ordered AlP$_{0.4}$As$_{0.6}$ (100) [I$\bar{4}$m2] (4.0 Å film) was studied in WC, where its electron affinity equals 3.61 eV.
Within DFT (PBE), chromium tetraboride (CrB$_4$) [Immm] is found to have a density of states within about 0.2 eV of the Fermi level of 0.102 states/eV per atom.
Within PBE0@PBE, neutral tin on the magnesium site (SnMg) in a sheet of Mg$_2$SnBr$_6$ (27-atom cell) is found to have an ionization potential of 7.19 eV.
ordered Sc$_{0.8}$In$_{0.2}$N (100) [C2/m] (18.4 Å film) was studied in DFT-LDA (remark: doubtful: it includes the strain energy of another functional's geometry), where its surface energy equals 3.47 J/m2.